Computed values

Task: estimate the rev-vdW-DF2//r2SCAN+rVV10 result for the reaction MoCl5 → MoCl4* + Cl* at a full inhibitor layer of butanethiol (bound by BuSH → C4H9S* + H*; 5.1 per nm²), less one molecule per cell, on bare (001) face of TiSi2 in the C54 structure (Strukturbericht notation) (in-plane cell area 1.57 nm²) (remark: not checked against measurements; the slab has a lower form).
Answer: reaction energy (from the separated reactants to the adsorbed products) -0.63 eV

Task: estimate the optB88-vdW//rev-vdW-DF2 result for the reaction Mo(C2H5)F4* → Mo(C2H4)F4* + H* on Mo(110) (remark: the same calculation in rev-vdW-DF2 missed its lab check).
Answer: activation barrier from the adsorbed reactant 0.59 eV

Task: estimate the HSE06 on r2SCAN geometries result for an O atom (bonded to 1 In and 2 Ga; 2.56 Å from the defect) at an O vacancy holding two H (charge 0; as two H on metals; the missing O was bonded to 1 In and 3 Ga; nearest metals Ga at 2.1 Å, Ga at 2.1 Å, In at 2.3 Å, Ga at 2.8 Å and In at 3.5 Å) in amorphous indium-gallium oxide (1:5 In:Ga) (remark: such values missed their lab check; a learned potential made the glass).
Answer: quadrupole coupling C_Q of ¹⁷O 5.56 MHz

Task: estimate the GGA-PBEsol result for Ca-doped polar orthorhombic HfO2 (Pca2₁) with Ca on 3.12% of cation sites and charge-compensating vacancies on 1.56% of O sites (film orientation (111), +1% biaxial strain, single quasi-random Hf31CaO63 supercell, lowest unconstrained path located for switching 32 formula units) (remark: not checked against measurements).
Answer: switching barrier 49.8 meV per formula unit

Q: What does r2SCAN ΔSCF on r2SCAN+rVV10 geometries give for a Ga atom (in C2H5Ga; bonded to C, and to 2 O of the surface) of the adsorbed product of the step O-H* + O-GaEt2* → (O)2GaEt* + C2H6 (earlier: GaEt3 binds at O-H and loses Et as C2H6) on amorphous SiO2 with 4.1 OH per nm² (coverage 0.69 per nm²) (remark: its lab check passed, but had no case like this; one small patch, and a learned potential made the glass; the surface is metastable, as it has a lower form; its calibration, in a metal, may not carry over; the product may have lower forms)?
A: The core-level Ga 2p3/2 binding energy (from the vacuum level of the adsorbate-free surface, calibrated to one measured line) is 1124.31 eV.

Task: estimate the scalar-relativistic MP2 result for the calcium–zirconium neutral-atom pair in isolation (lowest electronic state found, relative to the separated-atom limit) (remark: not checked against measurements).
Answer: interaction energy (0.9 Å apart) 201.4 eV, interaction energy (1 Å apart) 131.1 eV, interaction energy (1.1 Å apart) 86.77 eV, interaction energy (1.2 Å apart) 57.66 eV, interaction energy (1.3 Å apart) 38.74 eV and interaction energy (1.4 Å apart) 26.07 eV

Task: estimate the r2SCAN+rVV10 result for a (111) superlattice of perovskite SrTiO3 and LaAlO3 (3 and 1 cation planes in turn, stress-free, space group P1) (remark: not checked against measurements).
Answer: mean bond length of Al 1.910 Å, shortest bond of Al 1.907 Å, effective coordination number of Al 6, largest displacement of Al from its ideal site 0.01 Å and largest displacement of O from its ideal site 0.20 Å

Task: estimate the PW6B95-D3(BJ) on a saddle from the learned potential OrbMol-v2 result for the gas-phase ligand exchange Pt(CH3)2(cod) + AlH3 → PtH(CH3)(cod) + AlH2(CH3) (cod: 1,5-cyclooctadiene) (remark: not checked against measurements; DFT didn't confirm this saddle).
Answer: transition-state electronic energy relative to the separated reactants (singlet path, step 2 of 2) -89.2 kJ/mol

Task: estimate the HSE06 on r2SCAN geometries result for the 3C polytype of SiC (F-43m) in which antimony substitutes for 1.56% of the silicon atoms (7.6×10²⁰ dopants per cm³) (periodically repeated neutral dopants, lattice constants fixed at the undoped r2SCAN values, no SOC) (remark: not checked against measurements).
Answer: number of free electrons per dopant 1 and theoretical band gap of the undoped host 2.223 eV

Task: estimate the r2SCAN-D4/SMD//B3LYP-D4 with no outer waters result for the aqueous complexation reaction [Rh(H2O)6]³⁺ + Cl⁻ = [RhCl(H2O)5]²⁺ + H2O (remark: the same calculation in ωB97M-V/SMD missed its lab check; the method's mean absolute error on like measurements is 8.8 log units).
Answer: log10 of the binding constant at 25 °C 17.7

Q: What does PBE0-D3(BJ) on r2SCAN+rVV10 geometries give for the reaction La-O + H2O → La-OH + H-O of one molecule with one La-O bond in vitreous LaAlO3 (for one 2.5 Å bond chosen for a low-energy transition state, attacked La bonded to 6 O, leaving O bonded to 1 Al and 3 La at 91°, 111° and 141° to that bond) (remark: a learned potential made the glass)?
A: The theoretical gap of the cell at Γ (before the molecule comes) is 6.00 eV and the theoretical gap of the cell at Γ (with the molecule beside it, before it reacts) is 6.17 eV.

Task: estimate the RPBE//rev-vdW-DF2 result for the reaction CF3* → CF2* + F* on Rh(111) (remark: not checked against measurements).
Answer: reaction energy (each species adsorbed separately) 0.11 eV

Q: What does harmonic transition-state theory on rev-vdW-DF2 give for the reaction Ru(Me-amd)2(CO)* → Ru(Me-amd)2* + CO* on Ru(10-15) (Me-amd: N,N'-dimethylacetamidinate) (remark: this method missed its lab check on barriers; an earlier saddle may be higher)?
A: The log10 of the forward rate constant in s⁻¹ (200 °C) is 13.0, the log10 of the forward rate constant in s⁻¹ (300 °C) is 13.1, the log10 of the forward rate constant in s⁻¹ (400 °C) is 13.1 and the log10 of the backward rate constant in s⁻¹ (300 °C, per site at unit coverages) is 9.6.

Task: estimate the PBE0-D3(BJ)//ωB97X-D3(BJ) result for the gas-phase dissociative ionization e⁻ + ZrO(OH) → ZrO + OH⁺ + 2 e⁻ (remark: not checked against measurements; a ground state's spin is unsure).
Answer: thermochemical threshold energy at 0 K 18.08 eV

Task: estimate the harmonic transition-state theory on r2SCAN+rVV10//rev-vdW-DF2 result for the reaction Mo((CH3)3CN)(N(CH3)2)* → Mo(N(CH3)2)* + (CH3)3CN* on Si-terminated Mo3Si(110) (remark: the same calculation in rev-vdW-DF2 missed its lab check on barriers; the barrier may be too low, as DFT didn't follow the whole path).
Answer: log10 of the forward rate constant in s⁻¹ (200 °C) 2.6, log10 of the forward rate constant in s⁻¹ (300 °C) 4.5, log10 of the forward rate constant in s⁻¹ (400 °C) 5.8 and log10 of the backward rate constant in s⁻¹ (300 °C, per site at unit coverages) 7.7

Task: estimate the RPBE at r2SCAN's lattice result for a vacancy–O defect pair (V_Si–O_i) in beta-trisilicon tetranitride (#176) (charge +3, C1 symmetry, local vibrational mode: the only one, mostly of atoms other than the defect's O).
Answer: harmonic wavenumber 1196 cm-1

Q: What does r²SCAN give for a single O2 molecule in an interstitial position in amorphous Ga2O3 (charge -1, as a superoxide ion, with O bonded to Ga at 2.11 Å, and O bonded to Ga at 2.07 Å) (remark: a learned potential made the glass)?
A: The O-O bond length is 1.321 Å, the highest harmonic wavenumber of the defect's atoms, with the host held is 1180 cm-1 and the mean Bader charge of that O is -0.40 e.

Q: What does GGA-PBEsol give for randomly distributed H interstitials in nickel monoaluminide (NiAl) (#221) (concentration of 2.8 per 100 host sites)?
A: The shortest distance from H to the nearest H is 3.55 Å, the shortest distance from H to the nearest Al is 2.04 Å, the shortest distance from H to the nearest Ni is 1.57 Å, the shortest distance from Al to the nearest Al is 2.80 Å, the shortest distance from Al to the nearest Ni is 2.41 Å and the shortest distance from Ni to the nearest Ni is 2.59 Å.

Task: estimate the PBEsol ΔSCF on r2SCAN+rVV10 geometries result for a Cl atom (in HCl, which has no bond to the surface; bonded to H) of reacted PCl3 (split into Cl2P (on O) and HCl (with H from the slab, with no bond to the surface)) on OH-terminated amorphous Al2O3 (7.2 OH nm⁻²) (surface coverage 0.90 nm⁻²) (remark: its lab check passed, but had no case like this; one small patch, and a learned potential made the glass; the surface is metastable, as it has a lower form; other products may be lower).
Answer: core-level Cl 2p3/2 binding energy (from the vacuum level of the adsorbate-free surface, calibrated to one measured line) 205.93 eV

Q: What does PBE0-D3(BJ)/SMD//B3LYP-D4 give for the aqueous cleavage of the Si-N bond of Si(NH2)3-N(CH3)SiH3 (a cluster model of SiCN) by HF (3 further explicit waters, etchant at 1 mol/L, associative path) (remark: this method missed its lab check; in ωB97M-V/SMD it lies below a neighboring minimum, so is no barrier from that side)?
A: The Gibbs energy of the second transition state relative to the separated reactants (H transfer, 25 °C) is -5.4 kJ/mol.

Q: What does PBE0-D3(BJ)//ωB97X-D3(BJ) give for the gas-phase ion-pair formation e⁻ + Ni(CO)2(PMe3) → Ni(CO)2⁻ + PMe3⁺ + e⁻ (remark: not checked against measurements; the double hybrid and the other functionals disagree)?
A: The thermochemical threshold energy at 0 K is 8.51 eV.

Q: What does optB88-vdW//rev-vdW-DF2 give for cyclo[CH(Si)CHCHCHCH] adsorbed on MoSi2(112), tetragonal polymorph, Si-terminated (remark: the same calculation in rev-vdW-DF2 missed its lab check)?
A: The formation energy (against SiH4(g), CH4(g) and H2(g)) is 4.98 eV.

Task: estimate the rev-vdW-DF2//r2SCAN+rVV10 result for the reaction O-[C3H9Si]* + Ru(EtCp)2 → O-Ru(EtCp)* + [C3H9Si]EtCp (Ru(EtCp)2 = bis(ethylcyclopentadienyl)ruthenium) at a full inhibitor layer of (dimethylamino)trimethylsilane (bound by SiMe3(NMe2) + H* → SiC3H9* + C2H7N; 3.4 per nm²) on Si(100)-(2×1):OH,H (one pair per dimer, OH confined to one side of the dimer row) (in-plane cell area 1.18 nm²) (remark: not checked against measurements; from a constrained structure, not a true saddle).
Answer: transition-state energy (relative to the separated reactants) 6.05 eV

Q: What does optB88-vdW//rev-vdW-DF2 give for hydrogen transfer from CH3NC* to the Sc/Si-terminated ScSi(010) surface (c < a < b axis convention) to give CH2NC* and H* (remark: not checked against measurements)?
A: The reaction energy (each species adsorbed separately) is 0.31 eV.

Q: What does r2SCAN+rVV10 give for zincblende Ga0.75Sc0.25N with 4.17% In cation substitution (σ = 0, single SQS configuration, Ga34Sc12In2N48) (remark: not checked against measurements)?
A: The energy relative to the wurtzite phase is 53.9 meV per formula unit.

Q: What does r²SCAN give for an O atom (bonded to 1 In and 2 Zn; 1.86 Å from the defect) at interstitial H (charge -1; as a hydroxyl; nearest metals Zn at 2.4 Å, Zn at 2.4 Å, Zn at 2.6 Å, In at 2.6 Å and In at 2.7 Å) in non-crystalline In–Ga–Zn oxide with [In]:[Ga]:[Zn] = 3:1:2 (remark: such values missed their lab check; a learned potential made the glass; it may ionize in a larger cell; metals trap two of the electrons, and in HSE06 such forms are almost never as stable as charge +1)?
A: The quadrupole coupling C_Q of ¹⁷O is 4.32 MHz and the field-gradient asymmetry η is 0.55.

Q: What does ωB97M-V//ωB97X-D3(BJ) give for gaseous Ti(NH2)⁺ (cation of: amidotitanium)?
A: The ground-state spin multiplicity is 3.

Q: What does r2SCAN+rVV10 give for a supported Sb_6 cluster on a single layer of WS2 (most stable horizontal arrangement) (remark: the flat form isn't level)?
A: The shortest Sb-Sb distance within the cluster is 2.66 Å, the shortest distance to a surface S atom is 3.40 Å, the net Bader charge on the cluster is 0.18 e, the net Hirshfeld spin moment on the cluster is 0.0 μB and the adhesion energy against the free cluster frozen in this shape (positive if bound) is 1.02 eV.

Task: estimate the PBEsol on r2SCAN+rVV10 geometries result for a free-standing (100) film of 6 cation layers cut from monoclinic (P21/c) HfO2 (with 2 NH3 taken up on each face per 27 Å² cell) (remark: not checked against measurements).
Answer: surface energy (mean of both faces, relative to the crystal and free NH3 at 0 K) 0.37 J/m², energy relative to the bulk monoclinic (P21/c) phase and free NH3 at 0 K 104.3 meV per cation and energy change from the bare film (per NH3 taken up, negative if favorable) -1.228 eV

Q: What does ωB97M-V/SMD//B3LYP-D4 with 12 explicit outer waters give for [Zn(C2H3N3)2(H2O)4]²⁺ in aqueous solution (octahedral, singlet, ligand bound by 2 ring N, protonated at ring N ×2; ligand, in any protonation state: 1,2,4-triazole)?
A: The total intrinsic atomic orbital charge on the outer waters is 0.39 e.

Q: What does ωB97M-V//PBE0-D3(BJ) give for the gas-phase reaction MoOCl4 → MoOCl3 + Cl?
A: The reaction enthalpy at 298 K is 181.2 kJ/mol.

Q: What does HISS give for a vacancy of Ga in CuAu-I ordered InGaAs2 (P-4m2) (net spin 1 μB at charge -2 and 0 μB at charge -3) (remark: such values missed their lab check)?
A: The relaxation energy (charge -2, from the geometry of charge -3) is 0.23 eV, the Huang Rhys factor (charge -2, from the geometry of charge -3) is 22, the effective phonon energy (charge -2, along the -2/-3 configuration coordinate) is 10 meV, the relaxation energy (charge -3, from the geometry of charge -2) is 0.41 eV, the Huang Rhys factor (charge -3, from the geometry of charge -2) is 35 and the effective phonon energy (charge -3, along the -2/-3 configuration coordinate) is 11 meV.